Simulation summary

non-crystalline In–Ga–Zn oxide with [In]:[Ga]:[Zn] = 5:1:6, O vacancy (charge +1; the missing O was bonded to 4 In; nearest metals In at 1.7 Å, In at 2.2 Å, In at 2.3 Å, In at 2.4 Å and Zn at 3.7 Å) | r²SCAN (remark: not checked against measurements; a learned potential made the glass; it may ionize in a larger cell; this form is never the stable one in HSE06) | In, Ga and H hyperfine-induced ESR width (SD of the full spectrum about its centre) 236.5 mT | residual In, Ga and H hyperfine-induced ESR width without the dominant nucleus (SD of the full spectrum about its centre) 81.0 mT | effective fraction of the ~160-atom cell over which the spin is delocalised (participation ratio) 0.127
InGaZnO₄ (amorphous, quench rate = 3 K/ps), interstitial H (charge 0; as H on metal; nearest metals Zn at 1.8 Å, Zn at 2.1 Å, In at 2.6 Å, Zn at 2.8 Å and In at 3.1 Å) | HSE06 on r2SCAN geometries (remark: not checked against measurements; a learned potential made the glass; the structure isn't a minimum in HSE06; this form is never the stable one in HSE06) | In, Ga and H hyperfine-induced ESR width (SD of the full spectrum about its centre) 21.6 mT | residual In, Ga and H hyperfine-induced ESR width without the dominant nucleus (SD of the full spectrum about its centre) 8.5 mT | effective fraction of the ~170-atom cell over which the spin is delocalised (participation ratio) 0.029
non-crystalline In–Ga–Zn oxide with [In]:[Ga]:[Zn] = 1:1:2, interstitial H (charge 0; as H on metal; nearest metals Zn at 1.7 Å, Zn at 2.0 Å, Ga at 2.6 Å, Ga at 3.3 Å and In at 3.3 Å) | HSE06 on r2SCAN geometries (remark: not checked against measurements; a learned potential made the glass; the structure isn't a minimum in HSE06; this form is never the stable one in HSE06) | In, Ga and H hyperfine-induced ESR width (SD of the full spectrum about its centre) 17.5 mT | residual In, Ga and H hyperfine-induced ESR width without the dominant nucleus (SD of the full spectrum about its centre) 9.8 mT | effective fraction of the ~160-atom cell over which the spin is delocalised (participation ratio) 0.026
amorphous Ga₂O₃, O vacancy holding one H (charge 0; as H on metal; the missing O was bonded to 3 Ga; nearest metals Ga at 1.7 Å, Ga at 2.0 Å, Ga at 2.2 Å, Ga at 3.0 Å and Ga at 3.4 Å) | r²SCAN (remark: not checked against measurements; a learned potential made the glass; this form is never the stable one in HSE06) | In, Ga and H hyperfine-induced ESR width (SD of the full spectrum about its centre) 73.6 mT | residual In, Ga and H hyperfine-induced ESR width without the dominant nucleus (SD of the full spectrum about its centre) 45.5 mT | effective fraction of the ~180-atom cell over which the spin is delocalised (participation ratio) 0.050
non-crystalline In–Ga–Zn oxide with [In]:[Ga]:[Zn] = 1:4:1, O vacancy holding one H (charge 0; as H on metal; the missing O was bonded to 1 In, 1 Ga and 2 Zn; nearest metals Zn at 1.7 Å, Zn at 1.9 Å, Ga at 2.2 Å, In at 2.4 Å and Ga at 3.5 Å) | HSE06 on r2SCAN geometries (remark: not checked against measurements; a learned potential made the glass; this form is never the stable one in HSE06) | In, Ga and H hyperfine-induced ESR width (SD of the full spectrum about its centre) 72.7 mT | residual In, Ga and H hyperfine-induced ESR width without the dominant nucleus (SD of the full spectrum about its centre) 12.1 mT | effective fraction of the ~170-atom cell over which the spin is delocalised (participation ratio) 0.037
amorphous Ga-Zn mixed oxide with a molar Ga-to-Zn ratio of 1:2, O vacancy (charge +1; the missing O was bonded to 4 Zn; nearest metals Zn at 1.8 Å, Zn at 2.4 Å, Zn at 2.5 Å, Zn at 2.5 Å and Ga at 3.2 Å) | LAK on r2SCAN geometries (remark: not checked against measurements; a learned potential made the glass; this form is never the stable one in HSE06) | In, Ga and H hyperfine-induced ESR width (SD of the full spectrum about its centre) 2.0 mT | residual In, Ga and H hyperfine-induced ESR width without the dominant nucleus (SD of the full spectrum about its centre) 1.5 mT | effective fraction of the ~160-atom cell over which the spin is delocalised (participation ratio) 0.052
amorphous In-Ga-Zn oxide (In:Ga:Zn = 3:2:1), O vacancy holding one H (charge 0; as H on metal; the missing O was bonded to 1 In, 1 Ga and 1 Zn; nearest metals Zn at 1.9 Å, Ga at 1.9 Å, In at 2.2 Å, Ga at 3.3 Å and Ga at 3.8 Å) | HSE06 on r2SCAN geometries (remark: not checked against measurements; a learned potential made the glass; this form is never the stable one in HSE06) | In, Ga and H hyperfine-induced ESR width (SD of the full spectrum about its centre) 303.8 mT | residual In, Ga and H hyperfine-induced ESR width without the dominant nucleus (SD of the full spectrum about its centre) 195.3 mT | effective fraction of the ~170-atom cell over which the spin is delocalised (participation ratio) 0.047
amorphous In₂O₃, O vacancy (charge +1; the missing O was bonded to 3 In; nearest metals In at 1.9 Å, In at 2.0 Å, In at 2.9 Å, In at 3.6 Å and In at 3.7 Å) | r²SCAN (remark: not checked against measurements; a learned potential made the glass; it may ionize in a larger cell; this form is never the stable one in HSE06) | In, Ga and H hyperfine-induced ESR width (SD of the full spectrum about its centre) 271.3 mT | residual In, Ga and H hyperfine-induced ESR width without the dominant nucleus (SD of the full spectrum about its centre) 142.9 mT | effective fraction of the ~180-atom cell over which the spin is delocalised (participation ratio) 0.068
amorphous Ga-Zn mixed oxide with a molar Ga-to-Zn ratio of 5:1, O vacancy holding one H (charge 0; as H on metal; the missing O was bonded to 3 Ga and 1 Zn; nearest metals Ga at 1.6 Å, Ga at 1.9 Å, Ga at 2.3 Å, Zn at 2.7 Å and Ga at 3.4 Å) | HSE06 on r2SCAN geometries (remark: not checked against measurements; a learned potential made the glass; this form is never the stable one in HSE06) | In, Ga and H hyperfine-induced ESR width (SD of the full spectrum about its centre) 90.3 mT | residual In, Ga and H hyperfine-induced ESR width without the dominant nucleus (SD of the full spectrum about its centre) 27.8 mT | effective fraction of the ~170-atom cell over which the spin is delocalised (participation ratio) 0.036
non-crystalline In–Ga–Zn oxide with [In]:[Ga]:[Zn] = 2:1:3, O vacancy (charge +1; the missing O was bonded to 1 In, 1 Ga and 2 Zn; nearest metals Ga at 1.8 Å, Zn at 2.2 Å, Zn at 2.3 Å, In at 2.5 Å and Zn at 3.5 Å) | r²SCAN (remark: not checked against measurements; a learned potential made the glass; this form is never the stable one in HSE06) | In, Ga and H hyperfine-induced ESR width (SD of the full spectrum about its centre) 57.7 mT | residual In, Ga and H hyperfine-induced ESR width without the dominant nucleus (SD of the full spectrum about its centre) 10.9 mT | effective fraction of the ~160-atom cell over which the spin is delocalised (participation ratio) 0.053
amorphous In-Ga-Zn oxide (In:Ga:Zn = 10:1:1), O vacancy (charge +1; the missing O was bonded to 4 In; nearest metals In at 2.2 Å, In at 2.3 Å, In at 2.4 Å and In at 2.7 Å) | HSE06 on r2SCAN geometries (remark: not checked against measurements; a learned potential made the glass; it may ionize in a larger cell; this form is never the stable one in HSE06) | In, Ga and H hyperfine-induced ESR width (SD of the full spectrum about its centre) 238.4 mT | residual In, Ga and H hyperfine-induced ESR width without the dominant nucleus (SD of the full spectrum about its centre) 87.5 mT | effective fraction of the ~180-atom cell over which the spin is delocalised (participation ratio) 0.092
non-crystalline In–Ga–Zn oxide with [In]:[Ga]:[Zn] = 2:3:1, O vacancy (charge +1; the missing O was bonded to 2 In and 1 Ga; nearest metals Ga at 1.8 Å, In at 2.5 Å, In at 2.5 Å, Zn at 2.9 Å and Ga at 3.0 Å) | HSE06 on r2SCAN geometries (remark: not checked against measurements; a learned potential made the glass; it may ionize in a larger cell; this form is never the stable one in HSE06) | In, Ga and H hyperfine-induced ESR width (SD of the full spectrum about its centre) 120.9 mT | residual In, Ga and H hyperfine-induced ESR width without the dominant nucleus (SD of the full spectrum about its centre) 56.9 mT | effective fraction of the ~170-atom cell over which the spin is delocalised (participation ratio) 0.030
amorphous Ga-Zn mixed oxide with a molar Ga-to-Zn ratio of 1:5, O vacancy (charge +1; the missing O was bonded to 4 Zn; nearest metals Zn at 1.8 Å, Zn at 2.0 Å, Zn at 2.2 Å, Zn at 2.7 Å and Zn at 3.6 Å) | HSE06 on r2SCAN geometries (remark: not checked against measurements; a learned potential made the glass; this form is never the stable one in HSE06) | In, Ga and H hyperfine-induced ESR width (SD of the full spectrum about its centre) 0.4 mT | residual In, Ga and H hyperfine-induced ESR width without the dominant nucleus (SD of the full spectrum about its centre) 0.3 mT | effective fraction of the ~150-atom cell over which the spin is delocalised (participation ratio) 0.066
non-crystalline In–Ga–Zn oxide with [In]:[Ga]:[Zn] = 1:3:6, interstitial H (charge 0; with a neutral H atom or a hole on O) | r²SCAN (remark: not checked against measurements; a learned potential made the glass; such forms are almost never the stable ones; some sites aren't minima in HSE06; most sites ionize in HSE06) | average overall EPR linewidth (standard deviation) from In, Ga and H hyperfine interactions for 11 sites 14.8 mT | narrowest overall EPR linewidth (standard deviation) from In, Ga and H hyperfine interactions across 11 sites 6.3 mT | maximum standard deviation of the full EPR spectrum due to In, Ga and H hyperfine coupling among 11 sites 23.4 mT | SD (1σ) of the rms width of the whole EPR hyperfine pattern (In, Ga and H nuclei, 11 sites) 5.4 mT
amorphous In-Zn mixed oxide with a molar In-to-Zn ratio of 5:1, O vacancy (charge +1) | r²SCAN (remark: not checked against measurements; a learned potential made the glass; such forms are almost never the stable ones; most sites may ionize in a larger cell) | average overall EPR linewidth (standard deviation) from In, Ga and H hyperfine interactions for 10 sites 295.1 mT | narrowest overall EPR linewidth (standard deviation) from In, Ga and H hyperfine interactions across 10 sites 177.6 mT | maximum standard deviation of the full EPR spectrum due to In, Ga and H hyperfine coupling among 10 sites 414.5 mT | SD (1σ) of the rms width of the whole EPR hyperfine pattern (In, Ga and H nuclei, 10 sites) 85.4 mT
amorphous In-Zn mixed oxide with a molar In-to-Zn ratio of 1:3, O vacancy (charge +1; the missing O was bonded to 1 In and 3 Zn; nearest metals Zn at 1.9 Å, Zn at 2.0 Å, Zn at 2.1 Å, In at 2.2 Å and Zn at 3.1 Å) | HSE06 on r2SCAN geometries (remark: not checked against measurements; a learned potential made the glass; it may ionize in a larger cell; this form is never the stable one in HSE06) | In, Ga and H hyperfine-induced ESR width (SD of the full spectrum about its centre) 37.6 mT | residual In, Ga and H hyperfine-induced ESR width without the dominant nucleus (SD of the full spectrum about its centre) 3.8 mT | effective fraction of the ~150-atom cell over which the spin is delocalised (participation ratio) 0.077
amorphous In-Ga oxide (In:Ga = 1:5), O vacancy (charge +1; the missing O was bonded to 4 Ga; nearest metals Ga at 1.9 Å, Ga at 2.1 Å, Ga at 2.4 Å, Ga at 2.4 Å and Ga at 3.2 Å) | LAK on r2SCAN geometries (remark: not checked against measurements; a learned potential made the glass; this form is never the stable one in HSE06) | In, Ga and H hyperfine-induced ESR width (SD of the full spectrum about its centre) 106.3 mT | residual In, Ga and H hyperfine-induced ESR width without the dominant nucleus (SD of the full spectrum about its centre) 23.5 mT | effective fraction of the ~180-atom cell over which the spin is delocalised (participation ratio) 0.028
amorphous Ga-Zn mixed oxide with a molar Ga-to-Zn ratio of 1:1, O vacancy (charge +1; the missing O was bonded to 2 Ga and 1 Zn; nearest metals Ga at 1.9 Å, Zn at 2.2 Å, Ga at 2.9 Å, Ga at 3.0 Å and Ga at 3.6 Å) | HSE06 on r2SCAN geometries (remark: not checked against measurements; a learned potential made the glass; this form is never the stable one in HSE06) | In, Ga and H hyperfine-induced ESR width (SD of the full spectrum about its centre) 32.6 mT | residual In, Ga and H hyperfine-induced ESR width without the dominant nucleus (SD of the full spectrum about its centre) 1.3 mT | effective fraction of the ~160-atom cell over which the spin is delocalised (participation ratio) 0.038
non-crystalline In–Ga–Zn oxide with [In]:[Ga]:[Zn] = 3:1:1, O vacancy (charge +1; the missing O was bonded to 2 In and 2 Zn; nearest metals Zn at 1.7 Å, In at 2.1 Å, Zn at 2.3 Å, In at 2.4 Å and In at 3.8 Å) | r²SCAN (remark: not checked against measurements; a learned potential made the glass; it may ionize in a larger cell; this form is never the stable one in HSE06) | In, Ga and H hyperfine-induced ESR width (SD of the full spectrum about its centre) 250.8 mT | residual In, Ga and H hyperfine-induced ESR width without the dominant nucleus (SD of the full spectrum about its centre) 20.7 mT | effective fraction of the ~170-atom cell over which the spin is delocalised (participation ratio) 0.058
amorphous In-Ga-Zn oxide (In:Ga:Zn = 1:2:1), O vacancy (charge +1; the missing O was bonded to 1 In, 1 Ga and 1 Zn; nearest metals Ga at 1.9 Å, Zn at 2.0 Å, In at 2.6 Å, In at 3.1 Å and Ga at 3.4 Å) | LAK on r2SCAN geometries (remark: not checked against measurements; a learned potential made the glass; this form is never the stable one in HSE06) | In, Ga and H hyperfine-induced ESR width (SD of the full spectrum about its centre) 740.3 mT | residual In, Ga and H hyperfine-induced ESR width without the dominant nucleus (SD of the full spectrum about its centre) 18.1 mT | effective fraction of the ~170-atom cell over which the spin is delocalised (participation ratio) 0.028
amorphous In-Ga-Zn oxide (In:Ga:Zn = 1:3:2), O vacancy holding one H (charge 0; as H on metal; the missing O was bonded to 2 Ga and 1 Zn; nearest metals Ga at 1.9 Å, Zn at 1.9 Å, Ga at 2.5 Å, Ga at 3.2 Å and In at 3.4 Å) | LAK on r2SCAN geometries (remark: not checked against measurements; a learned potential made the glass; this form is never the stable one in HSE06) | In, Ga and H hyperfine-induced ESR width (SD of the full spectrum about its centre) 205.8 mT | residual In, Ga and H hyperfine-induced ESR width without the dominant nucleus (SD of the full spectrum about its centre) 44.5 mT | effective fraction of the ~170-atom cell over which the spin is delocalised (participation ratio) 0.049
amorphous In-Ga-Zn oxide (In:Ga:Zn = 4:1:1), O vacancy (charge +1; the missing O was bonded to 4 In; nearest metals In at 2.2 Å, In at 2.3 Å, In at 2.5 Å, In at 2.7 Å and Ga at 3.3 Å) | LAK on r2SCAN geometries (remark: not checked against measurements; a learned potential made the glass; it may ionize in a larger cell; this form is never the stable one in HSE06) | In, Ga and H hyperfine-induced ESR width (SD of the full spectrum about its centre) 189.8 mT | residual In, Ga and H hyperfine-induced ESR width without the dominant nucleus (SD of the full spectrum about its centre) 134.4 mT | effective fraction of the ~170-atom cell over which the spin is delocalised (participation ratio) 0.090
non-crystalline In–Ga–Zn oxide with [In]:[Ga]:[Zn] = 4:2:3, interstitial H (charge 0; with a neutral H atom or a hole on O) | LAK on r2SCAN geometries (remark: not checked against measurements; a learned potential made the glass; such forms are almost never the stable ones; most sites ionize in HSE06) | average overall EPR linewidth (standard deviation) from In, Ga and H hyperfine interactions for 4 sites 20.4 mT | narrowest overall EPR linewidth (standard deviation) from In, Ga and H hyperfine interactions across 4 sites 15.7 mT | maximum standard deviation of the full EPR spectrum due to In, Ga and H hyperfine coupling among 4 sites 25.5 mT | SD (1σ) of the rms width of the whole EPR hyperfine pattern (In, Ga and H nuclei, 4 sites) 4.0 mT
non-crystalline In–Ga–Zn oxide with [In]:[Ga]:[Zn] = 1:1:4, O vacancy (charge +1; the missing O was bonded to 3 Zn; nearest metals Zn at 1.9 Å, Zn at 1.9 Å, Zn at 2.5 Å, Zn at 3.0 Å and Zn at 3.0 Å) | HSE06 on r2SCAN geometries (remark: not checked against measurements; a learned potential made the glass; it may ionize in a larger cell; this form is never the stable one in HSE06) | In, Ga and H hyperfine-induced ESR width (SD of the full spectrum about its centre) 26.4 mT | residual In, Ga and H hyperfine-induced ESR width without the dominant nucleus (SD of the full spectrum about its centre) 14.7 mT | effective fraction of the ~160-atom cell over which the spin is delocalised (participation ratio) 0.066